When an unsupported (111) thin film of brookite-phase TiO$_{2}$ with 4 cation layers (hkl in the 9.2 × 5.4 × 5.1 Å cell setting, 4 HF/74 Å² adsorbed on each face) is calculated with r2SCAN+rVV10 (remark: the same calculation in HSE06 missed its lab check; sensitive to the arrangement of H; the k-mesh can miss a band edge), the ionization energy (IE) from the bulk VBM to the mean vacuum level of the two faces is 8.09 eV.
We ran one-shot HSE06 on r2SCAN+rVV10 orbitals and geometries on a polar o-phase (Pca21) Hf$_{0.5}$Zr$_{0.5}$O$_{2}$ (010) film with 6 layers of metal ions and vacuum on both sides (polar axis c, Hf and Zr in alternate planes, 2×1 cell, bare, doped with 2 N for O and 1 O vacancy per 53 Å² cell, dopants in the middle layers) (remark: not checked against measurements; the doped film is only metastable; the k-mesh can miss a band edge) and found that its two-surface average ionization energy (IE) is 8.61 eV, its average electron affinity (EA) of the top and bottom surfaces is 3.88 eV and its calculated electronic band gap (counting any surface states) is 4.74 eV.
When a free-standing (001) slab of monoclinic (P21/c) ZrO$_{2}$ with 6 cation layers (2×1 cell, bare, 1 Al on Zr sites and 1 F on O sites per 54 Å² cell, dopants in the middle layers) is calculated with r2SCAN+rVV10 (remark: not checked against measurements; the k-mesh can miss a band edge), the ionisation potential referenced to the higher of the two faces' vacuum levels is 8.17 eV, the depth of the valence band maximum below the lower of the two surface vacuum levels is 8.05 eV, the electron affinity (E$_{vac}$ − E$_{C}$), higher-E$_{vac}$ face is 3.96 eV, the EA (lower-vacuum-level face) is 3.84 eV and the calculated electronic band gap (counting any surface states) is 4.22 eV.
We ran one-shot HSE06 on r2SCAN+rVV10 orbitals and geometries on a free-standing (100) film of 6 cation layers cut from β (C2/m) Ga2O3 (indexed on a 12.2 × 3.0 × 5.8 Å cell, 2×1 cell, bare, doped with 2 Zn for Ga and 1 O vacancy per 35 Å² cell, dopants in the second cation layer) (remark: not checked against measurements; the k-mesh can miss a band edge) and found that its depth of the valence band maximum below the vacuum level of the face near the dopants is 8.07 eV, its energy from the valence band maximum to the vacuum level at the far face is 8.16 eV, its χ (dopant-side surface) is 4.26 eV, its electron affinity of the far surface is 4.35 eV and its calculated electronic band gap (counting any surface states) is 3.81 eV.
When a free-standing α-Al$_{2}$O$_{3}$(11-20) slab (corundum, R-3c) with 6 cation layers (hkl for a 4.8 × 4.8 × 13.0 Å cell, surface substitution of 1 × (2 N for 3 O) per 36 Å² cell per side) is calculated with r2SCAN+rVV10 (remark: not checked against measurements; the k-mesh can miss a band edge), the two-surface average ionization energy (IE) is 6.29 eV, the average electron affinity (EA) of the top and bottom surfaces is 2.31 eV and the calculated electronic band gap (counting any surface states) is 3.97 eV.
We ran r2SCAN+rVV10 on a nonpolar o-phase (Pbcn) HfO$_{2}$ (010) film with 6 layers of metal ions and vacuum on both sides (hkl in the 4.9 × 5.7 × 5.2 Å cell setting, 2 H$_{2}$O/25 Å² adsorbed on each face) (remark: not checked against measurements; it may have no barrier to the lower form; sensitive to the arrangement of H; only metastable; the k-mesh can miss a band edge) and found that its ionisation potential referenced to the higher of the two faces' vacuum levels is 6.74 eV, its depth of the valence band maximum below the lower of the two surface vacuum levels is 6.71 eV, its electron affinity (E$_{vac}$ − E$_{C}$), higher-E$_{vac}$ face is 1.38 eV, its EA (lower-vacuum-level face) is 1.35 eV and its calculated electronic band gap (counting any surface states) is 5.36 eV.
We ran one-shot HSE06 on r2SCAN+rVV10 orbitals and geometries on a vacuum-separated Hf$_{0.5}$Zr$_{0.5}$O$_{2}$ (101) slab containing 6 cation planes and constructed from the tetragonal structure (space group P42/nmc) ((hkl) relative to a 3.6 Å × 3.6 Å × 5.2 Å cell, planes alternately Hf and Zr, adsorbate-free, 2 In on Hf sites with 1 V_O per 45 Å² cell, dopants one cation layer below the surface) (remark: not checked against measurements; the doped film is only metastable; the k-mesh can miss a band edge) and found that its depth of the valence band maximum below the vacuum level of the face near the dopants is 6.91 eV, its energy from the valence band maximum to the vacuum level at the far face is 7.89 eV, its χ (dopant-side surface) is 1.95 eV, its electron affinity of the far surface is 2.93 eV and its calculated electronic band gap (counting any surface states) is 4.96 eV.
We ran r2SCAN+rVV10 on a free-standing (100) film of 6 cation layers cut from rutile (P42/mnm) GeO2 (2×2 cell, with 5 H2O taken up on each face per 51 Å² cell) (remark: not checked against measurements; some molecules are loosely bound and turn easily; sensitive to the arrangement of H; the k-mesh can miss a band edge) and found that its two-surface average ionization energy (IE) is 6.65 eV, its average electron affinity (EA) of the top and bottom surfaces is 3.71 eV and its calculated electronic band gap (counting any surface states) is 2.94 eV.
We ran r2SCAN+rVV10 on a free-standing (0001) film of 7 cation layers cut from wurtzite (P63mc) GaN (2×2 cell, with 3 × (OH⁻ added on the positive face and H⁺ added on the negative face), doped with 1 Al for Ga per 35 Å² cell, dopants in the middle layers) (remark: not checked against measurements; sensitive to the arrangement of H; the k-mesh can miss a band edge) and found that its ionization potential of the positively poled surface is 5.14 eV, its ionization potential of the negatively polarized surface is 4.13 eV, its EA (positive polar face) is 2.91 eV, its electron affinity (negative polarization face) is 1.90 eV and its calculated electronic band gap (counting any surface states) is 2.23 eV.
We ran r2SCAN+rVV10 on a free-standing (111) film of 6 cation layers cut from monoclinic (P21/c) ZrO2 (bare, doped with 2 La for Zr and 1 O vacancy per 49 Å² cell, dopants in the outermost cation layer) (remark: not checked against measurements; the k-mesh can miss a band edge) and found that its depth of the valence band maximum below the vacuum level of the face near the dopants is 6.41 eV, its energy from the valence band maximum to the vacuum level at the far face is 6.94 eV, its χ (dopant-side surface) is 2.34 eV, its electron affinity of the far surface is 2.87 eV and its calculated electronic band gap (counting any surface states) is 4.07 eV.
When a vacuum-separated HfO$_{2}$ (101) slab containing 6 cation planes and constructed from the tetragonal structure (space group P42/nmc) (indexed on a 3.6 × 3.6 × 5.2 Å cell, with 2 H2O taken up on each face, doped with 2 Gd for Hf and 1 O vacancy per 45 Å² cell, dopants in the second cation layer at the face with the lower vacuum level before doping) is calculated with r2SCAN+rVV10 (remark: not checked against measurements; sensitive to the arrangement of H; the k-mesh can miss a band edge; 4f levels left out), the ionisation energy at the face with the higher vacuum level before doping is 6.92 eV, the ionisation energy at the face with the lower vacuum level before doping is 5.60 eV, the electron affinity at the face with the higher vacuum level before doping is 2.80 eV, the electron affinity on the side that had the lower vacuum level in the undoped film is 1.48 eV and the calculated electronic band gap (counting any surface states) is 4.13 eV.
When a polar o-phase (Pca21) Hf$_{0.5}$Zr$_{0.5}$O$_{2}$ (100) film with 6 layers of metal ions and vacuum on both sides (polar axis c, Hf and Zr in alternating planes, 1×2 cell, bare, doped with 2 Ga for Hf and 1 O vacancy per 51 Å² cell, dopants in the second cation layer at the face with the lower vacuum level before doping) is calculated with r2SCAN+rVV10 (remark: not checked against measurements; the doped film is only metastable; the k-mesh can miss a band edge), the ionisation energy at the face with the higher vacuum level before doping is 7.59 eV, the ionisation energy at the face with the lower vacuum level before doping is 7.45 eV, the electron affinity at the face with the higher vacuum level before doping is 3.72 eV, the electron affinity on the side that had the lower vacuum level in the undoped film is 3.57 eV and the calculated electronic band gap (counting any surface states) is 3.88 eV.
We ran one-shot HSE06 on r2SCAN+rVV10 orbitals and geometries on a free-standing (111) film of 6 cation layers cut from monoclinic (P21/c) ZrO2 (bare, doped with 2 Gd for Zr and 1 O vacancy per 49 Å² cell, dopants in the outermost cation layer) (remark: not checked against measurements; the k-mesh can miss a band edge; 4f levels left out) and found that its depth of the valence band maximum below the vacuum level of the face near the dopants is 7.37 eV, its energy from the valence band maximum to the vacuum level at the far face is 7.64 eV, its χ (dopant-side surface) is 2.20 eV, its electron affinity of the far surface is 2.47 eV and its calculated electronic band gap (counting any surface states) is 5.17 eV.
When a free-standing (0001) film of 4 cation layers cut from hexagonal (P-3m1) La$_{2}$O$_{3}$ (each face with 3 O swapped for NH per 53 Å² cell, 2 × 2 lateral supercell, indexing cell 3.9 × 3.9 × 6.1 Å) is calculated with HSE06 on r2SCAN+rVV10 geometries (remark: this method missed its lab check; sensitive to the arrangement of H; the k-mesh can miss a band edge), the ionization energy (IE) from the bulk VBM to the mean vacuum level of the two faces is 6.11 eV.
We ran r2SCAN+rVV10 on a vacuum-separated ZrO$_{2}$ (101) slab containing 6 cation planes and constructed from the tetragonal structure (space group P42/nmc) (clean slab co-doped (1 Nb_Zr, 1 N_O) per 45 Å² cell, dopants in the cation layer beneath the outermost one, indexed on a 3.6 × 3.6 × 5.2 Å cell) (remark: not checked against measurements; the k-mesh can miss a band edge) and found that its depth of the valence band maximum below the vacuum level of the face near the dopants is 7.14 eV, its energy from the valence band maximum to the vacuum level at the far face is 7.15 eV, its χ (dopant-side surface) is 3.49 eV, its electron affinity of the far surface is 3.50 eV and its calculated electronic band gap (counting any surface states) is 3.64 eV.
When an unsupported 6-cation-layer slab model of the rutile (P42/mnm) TiO$_{2}$ (110) surface (2×1 in-plane supercell, bare slab, 2 Dy replacing Ti plus 1 O vacancy in a 38 Å² cell, dopants in the topmost cation layer) is calculated with one-shot HSE06 on r2SCAN+rVV10 orbitals and geometries (remark: not checked against measurements; includes a lasting rearrangement of the host; the k-mesh can miss a band edge; 4f levels left out), the depth of the valence band maximum below the vacuum level of the face near the dopants is 7.76 eV and the energy from the valence band maximum to the vacuum level at the far face is 8.27 eV.
We ran r2SCAN+rVV10 on a polar o-phase (Pca21) Hf$_{0.5}$Zr$_{0.5}$O$_{2}$ (001) film with 6 layers of metal ions and vacuum on both sides (polar axis c, Hf and Zr in alternate planes, 1×2 cell, with 2 × (OH⁻ added on the positive face and H⁺ added on the negative face), doped with 1 La for Hf and 1 F for O per 53 Å² cell, dopants in the outermost cation layer at the polarization's negative face) (remark: not checked against measurements; sensitive to the arrangement of H; the k-mesh can miss a band edge) and found that its ionization potential of the positively poled surface is 6.86 eV, its ionization potential of the negatively polarized surface is 5.89 eV, its EA (positive polar face) is 2.66 eV, its electron affinity (negative polarization face) is 1.68 eV and its calculated electronic band gap (counting any surface states) is 4.21 eV.
We ran r2SCAN+rVV10 on a free-standing (100) film of 6 cation layers cut from polar orthorhombic (Pca21) ZrO2 (polar axis c, 1×2 cell, bare, doped with 2 Sm for Zr and 1 O vacancy per 51 Å² cell, dopants in the second cation layer) (remark: not checked against measurements; the k-mesh can miss a band edge; 4f levels left out) and found that its depth of the valence band maximum below the vacuum level of the face near the dopants is 7.15 eV, its energy from the valence band maximum to the vacuum level at the far face is 7.58 eV, its χ (dopant-side surface) is 3.36 eV, its electron affinity of the far surface is 3.79 eV and its calculated electronic band gap (counting any surface states) is 3.79 eV.
We ran r2SCAN+rVV10 on a free-standing (-111) slab of monoclinic (P21/c) ZrO$_{2}$ with 6 cation layers (bare slab, 2 Ga_Zr + 1 V_O per 44 Å² cell, Ga in the topmost cation layer) (remark: not checked against measurements; the k-mesh can miss a band edge) and found that its depth of the valence band maximum below the vacuum level of the face near the dopants is 7.11 eV, its energy from the valence band maximum to the vacuum level at the far face is 6.84 eV, its χ (dopant-side surface) is 3.14 eV, its electron affinity of the far surface is 2.87 eV and its calculated electronic band gap (counting any surface states) is 3.97 eV.